DFT results

Formula; Symmetry; Theory; V/N [Å³ per atom]
CdSiN2; R3m; DFT-PBE; 12.5
tin(IV) sulfide (SnS2); P42/nmc; PET-OMat-S+D3(BJ) (machine-learned potential); 25.2
SnCdSb2; P3m1; DFT-PBEsol; 34.4
La8O4SeS7; P1; MACE-MPA-0 (machine-learned potential); 23.0